First-principles data

formula  space group  system  theory  mean distance to the nearest neighbour [Å]  shortest distance from Co to its first shell of neighbours [Å]  longest distance from Co to its first shell of neighbours [Å]
tetragonal Pt2CoSi6  No. 139  +6.75% shear strain between [100] and [001]  PBEsol  2.376  2.315  2.350